Computed values

According to SevenNet-0 (machine-learned potential), HfTiTa2Cr2 (C2/m) has an energy of mixing from TiTaCr and HfTaCr in the Imma structure of -2.067 meV/atom.